Simulation summary

With PBEsol on HSE06 geometries, we obtain for Ge on In's site next to interstitial F in bixbyite In2O3 (Ia-3) (charge +1, spin 1/2, on the In site with 6 O at a mean 2.18 Å, about C1 symmetry, nucleus: In with 6 O at 2.12 to 2.28 Å, 3.55 Å from the atom with the most spin) (remark: a lower, rearranged state exists; the isotropic part lacks core polarization) an isotropic hyperfine coupling constant a_iso for ¹¹⁵In of -18.7 MHz and a ¹¹⁵In dipolar hyperfine coupling T (A∥ = A_iso + 2T) of -0.72 MHz.